the dissociation of adsorbed BO into adsorbed B and O on Ru(10-15) was studied in r2SCAN+rVV10//rev-vdW-DF2 (remark: not checked against measurements), where its ΔE_r (each adsorbed species calculated separately) equals 0.38 eV.